Computed values

Q: What does HSE06 give for the cubic ZnS(110)/cubic SiGe(110) heterojunction, fit 2 (remark: this method missed its lab check)?
A: The conduction band offset of the film with respect to the substrate is 0.30 eV.

Task: estimate the r²SCAN result for Ni2Ir in #164.
Answer: Ir NQCC (absolute value) 154 MHz and highest Ir NQR frequency 76.9 MHz

Q: What does r²SCAN give for the 193Ir Mössbauer spectrum of Nb3Ru2Ir in Cmmm?
A: The electric quadrupole splitting at the iridium nucleus is 0.85 mm/s, the zz component of the Ir electric-field-gradient tensor in its principal axis system is 5.50 ×10²¹ V/m² and the Ir quadrupolar asymmetry parameter η_Q is 0.03.

Task: estimate the r²SCAN result for V3Rh2Ir in #65.
Answer: zz component of the Ir electric-field-gradient tensor in its principal axis system 8.60 ×10²¹ V/m², Ir quadrupolar asymmetry parameter η_Q 0.31, Ir NQCC (absolute value) 170 MHz and highest Ir NQR frequency 86.1 MHz

Task: estimate the r2SCAN0 result for Ti2AlN MAX phase.
Answer: heat of formation -1.29 eV per atom

Q: What does HSE06 give for a substitutional W impurity at the Ge site in amorphous germanium-oxygen (33.3 at.% Ge and 66.7 at.% O) (mean over sites) (remark: this method failed its lab check; a learned potential made the glass)?
A: The (1-/0) CTL below the CBM is 0.23 eV.

Task: estimate the r2SCAN+rVV10 with HSE06 band edges result for the rhombohedral BaTiO3(11-20)/orthorhombic InGaN2(100) [wurtzite (11-20)] heterojunction.
Answer: valence band offset of the film with respect to the substrate -1.92 eV and conduction band offset of the film with respect to the substrate 0.15 eV

Q: What does r²SCAN give for Cu2CdSiTeSe3 in #8?
A: The Cu RMS displacement per axis at 0 K is 0.055 Å, the Cd RMS displacement per axis at 0 K is 0.047 Å, the Si RMS displacement per axis at 0 K is 0.049 Å, the Te RMS displacement per axis at 0 K is 0.039 Å and the Se RMS displacement per axis at 0 K is 0.043 Å.

Task: estimate the r2SCAN+rVV10 shifted to the HSE06 gap result for KAg2ReBr8 in #2.
Answer: absorption coefficient at 589 nm from direct transitions 6.8 per μm

Task: estimate the r²SCAN result for barytocalcite BaCa(CO3)2 (at 300 K).
Answer: Γ_4ph as a percentage of Γ_total for heat-carrying phonons 13 and coherences' conductivity κ_C as a percentage of total lattice thermal conductivity 22

Q: What does r²SCAN give for Fe4Ni5Pt4 in #87?
A: The zz component of the Pt electric-field-gradient tensor in its principal axis system is -3.29 ×10²¹ V/m² and the Pt quadrupolar asymmetry parameter η_Q is 0.53.

Q: What does r²SCAN give for MgAl2O4 in #156 (remark: signs depend on the cell's orientation)?
A: The r33 (electronic contribution) is 0.07 pm/V, the r22 (electronic contribution) is -0.05 pm/V, the r51 (electronic contribution) is -0.03 pm/V and the r13 (electronic contribution) is -0.03 pm/V.

Q: What does r²SCAN give for the 189Os Mössbauer resonance in Sr3MgOs2O9 in #164?
A: The quadrupole coupling eQV_zz at the Os site is -0.50 mm/s, the zz component of the Os electric-field-gradient tensor in its principal axis system is -0.70 ×10²¹ V/m² and the Os quadrupolar asymmetry parameter η_Q is 0.00.

Q: What does r²SCAN give for BaLaSn2 in Cmcm?
A: The La NQCC (absolute value) is 40.4 MHz, the highest La NQR frequency is 8.41 MHz, the zz component of the Sn electric-field-gradient tensor in its principal axis system is -16.7 ×10²¹ V/m² and the Sn quadrupolar asymmetry parameter η_Q is 0.71.

Task: estimate the r2SCAN+SOC result for Fe2CoNi8 in #12.
Answer: iron orbital moment m_orb for the [1 0 0.13] spin direction 0.052 μB, cobalt orbital moment m_orb for the [1 0 0.13] spin direction 0.066 μB and orbital magnetic moment of iron with spins along the b axis 0.052 μB

Task: estimate the r²SCAN result for CrMnFeGe in #119.
Answer: zz component of the Cr electric-field-gradient tensor in its principal axis system -0.28 ×10²¹ V/m², Cr quadrupolar asymmetry parameter η_Q 0.00, Cr NQCC (absolute value) 1.03 MHz, highest Cr NQR frequency 0.513 MHz, zz component of the Mn electric-field-gradient tensor in its principal axis system 2.12 ×10²¹ V/m² and Mn quadrupolar asymmetry parameter η_Q 0.00

Task: estimate the r2SCAN with HSE06 band edges result for a substitutional vanadium impurity at the Sr site in ordered Ba0.25Sr0.75O in #65 (site 2b at 0.5 0 0, in the growth that favours it most).
Answer: defect formation enthalpy with the Fermi energy at midgap -0.24 eV

Q: What does r²SCAN give for Cu2HgSnS4 in #31?
A: The Hg NQCC (absolute value) is 23.7 MHz and the highest Hg NQR frequency is 12.6 MHz.

Q: What does r²SCAN give for La2Au6Ge3 in #189?
A: The Ge quadrupolar asymmetry parameter η_Q is 0.77.

Task: estimate the r2SCAN+SOC result for Zr2MnRu5Si2 in P4/mbm.
Answer: magnetocrystalline anisotropy constant 0.17 MJ/m³ and magnetic anisotropy energy (MAE) 0.16 meV per magnetic atom

Task: estimate the r2SCAN+rVV10 with HSE06 band edges result for a F-on-Bi antisite defect in Ca5Bi3F in #140 (site 8h at 0.34 0.84 0) (remark: further charges may be stable).
Answer: (0/2+) CTL above the VBM 0.28 eV and (0/2+) CTL below the CBM 0.14 eV

Q: What does r²SCAN give for CaLaCu2O5 in #123 (remark: The state that began with all its spins parallel has lost its moments, and lies 54 meV per spin above this order in r2SCAN, which is far less than parallel spins do in the model. So its spins don't follow the model, and none of these values can be relied on)?
A: The slowest magnon speed is 48 km s⁻¹.

Task: estimate the r²SCAN result for NiPtZnAl in #99.
Answer: zz component of the Pt electric-field-gradient tensor in its principal axis system 8.84 ×10²¹ V/m² and Pt quadrupolar asymmetry parameter η_Q 0.00

Q: What does r²SCAN give for TmAcNpO6 in #163 (remark: 4f levels left out)?
A: The formation energy with SOC is -3.582 eV per atom.